crystal & symmetry & functional & volume-normalised absorption cross-section of a small spherical particle in water over 400–700 nm [μm²/μm³] & volume-normalised absorption cross-section of a small spherical particle in water over 700–1350 nm [μm²/μm³] \\
\hline
BaNi4Sb12 & Im-3 & DFT-r2SCAN & 11 & 4.5 \\
orthorhombic TiPd5Au6 & Cmmm & DFT-r2SCAN & 14 & 3.3 \\
Mg3InGa3 & C2/m & DFT-r2SCAN & 7.8 & 2.9 \\
Zr6ZnIn5 & Cmmm & DFT-r2SCAN & 14 & 7.2 \\
trigonal HfZr3Ge2C2 & P3m1 & DFT-r2SCAN & 14 & 6.4 \\
Sr2Ga7Ge & P-4m2 & DFT-r2SCAN & 11 & 3.8 \\
hexagonal FeOs2Be3 & P63/mmc & DFT-r2SCAN & 13 & 3.4 \\
tetragonal LaYAg2As4 & P4mm & DFT-r2SCAN & 16 & 8.1 \\